Calculated properties

crystal, functional, remark, heat of reaction ΔH at 298 K [kJ/mol]
protolytic elimination of HF from Rh(CH3O)F5 + CH3OH to form Rh(CH3O)2F4 in the gas phase, PBE0-D3(BJ)//ωB97X-D3(BJ), the same calculation in ωB97M-V missed its lab check on transition metals' reaction enthalpies; spin-contaminated; a ground state's spin is unsure, -117.4